Calculated properties

clean (0001) surface of ruthenium, reaction Hf(NMe2)4 → Hf(NMe2)3* + NMe2* (Hf(NMe2)4 = tetrakis(dimethylamido)hafnium) at a full inhibitor layer of 1-hexene (bound by BuCHCH2 → C6H11* + ½ H2; 4.4 per nm²), less one molecule per cell,, 1.57 nm² supercell, gas pressure 10 Pa; transition-state theory on r²SCAN+rVV10 (remark: not checked against measurements; a structure isn't fully relaxed; from a constrained structure, not a true saddle; the inhibitors move aside, over an unknown barrier; with estimated vibrations); log10 of the frequency factor for reaction of the adsorbed molecule in s⁻¹ at 250 °C: 8.6; log10 k_fwd (k_fwd in s⁻¹, adsorbed reactant) at 250 °C: -14.3